First-principles data

Compound & Space group & Theory & Result \\
\hline
Bi₂Zr₆Te & Amm2 & DFT-r2SCAN & electrons per atom (filled shells, Te 5s) 1.5; band centre from the Fermi level (filled shells, Te 5s) -13.38 eV; electrons per atom (filled shells, Te 5p) 4.0; band centre from the Fermi level (filled shells, Te 5p) -5.36 eV \\
Am4Ti4O9S4 & Cm & DFT-r2SCAN & formation energy -2.9 eV/atom \\
GaNi₂Sc₂ & Immm & DFT-r2SCAN & formation energy -0.6 eV/atom \\
Al₄NiSc & Pmma & DFT-r2SCAN & volume 16 Å³/atom \\